First-principles data

* MnVP2O8F2 in P-1: LDA+U maximum site-projected spin moment 3.708 Bohr magnetons
* 4Hb-TaS2, 2D sheet, 2 monolayers: r2SCAN meta-GGA mean density of states in a window of roughly ±0.2 eV centred on E_F 0.589 states/eV per atom